Calculated properties

[r2SCAN + Boltzmann transport] CsCl-type RhAl(110) roughened by a two-layer-high mound of about one monolayer of its own atoms, slab cell with in-plane area A = 100 Å^2 (remark: this method missed its lab check on pure metals; a wider cell would probably scatter more): diffuse scattering fraction 1 - p (0 for specular scattering) = 0.397, surface-scattering contribution to the resistivity–thickness product per surface, thick-film limit, averaged over current directions = 11.24 μΩ cm nm, resistivity increase due to surface scattering times film thickness, per surface, for thick films carrying current along [001] = 13.45 μΩ cm nm, resistivity increase due to surface scattering times film thickness, per surface, for thick films carrying current along [1-10] = 9.07 μΩ cm nm
[PBEsol + Boltzmann transport] hcp Ru(10-10) with a flat, clean surface, terminated with the top layer 0.78 Å above the second layer, surface cell area 92 Å² (remark: the same calculation in r2SCAN missed its lab check): diffuse scattering fraction 1 - p (0 for specular scattering) = 0.444, surface-scattering contribution to the resistivity–thickness product per surface, thick-film limit, averaged over current directions = 3.01 μΩ cm nm, resistivity increase due to surface scattering times film thickness, per surface, for thick films carrying current along [1-210] = 3.29 μΩ cm nm, resistivity increase due to surface scattering times film thickness, per surface, for thick films carrying current along [0001] = 2.73 μΩ cm nm, unrelaxed 1 − p, with p the Fuchs specularity parameter (0 for specular reflection) = 0.372, fully diffuse value of one surface's contribution to (ρ − ρ0)d in a thick film = 6.78 μΩ cm nm
[PBEsol + Boltzmann transport] clean, flat Al-terminated B32-LiAl(111) surface, terminated with the top layer 0.92 Å above the next ((Li)) layer, (1×1) surface cell (remark: the same calculation in r2SCAN missed its lab check on pure metals): diffuse scattering fraction 1 - p (0 for specular scattering) = 0.785, excess resistivity × film thickness per surface, thick-film limit = 42.37 μΩ cm nm, unrelaxed 1 − p, with p the Fuchs specularity parameter (0 for specular reflection) = 0.791, fully diffuse value of one surface's contribution to (ρ − ρ0)d in a thick film = 53.98 μΩ cm nm
[PBEsol + Boltzmann transport] rough fcc Ir(100) surface with 0.5 monolayer of self-adatoms randomly distributed over lattice sites, configurational average (2 samples), supercell area A = 118 Å² (remark: the same calculation in r2SCAN missed its lab check): diffuse scattering fraction 1 - p (0 for specular scattering) = 0.841, excess resistivity × film thickness per surface, thick-film limit = 6.18 μΩ cm nm